Computed values

| Formula | Symmetry | Method | Mean surface energy γ of the equilibrium morphology (slabs relaxed by ML force field, not by DFT) [J/m^2] | Surface area share of the dominant form in the equilibrium morphology (slabs relaxed by ML potential, not DFT) [%] | Wulff shape flatness (MLIP-relaxed slabs, no DFT relaxation) | Elongation of the equilibrium crystal shape from slabs relaxed with a machine-learned potential rather than DFT | Wulff shape sphericity (MLIP-relaxed slabs, no DFT relaxation) |
|---|---|---|---|---|---|---|---|
| WRb8P4 | Fd-3m | a learned potential, on slabs that it relaxed and DFT didn't | 0.20 | 84 | 1 | 1 | 0.89 |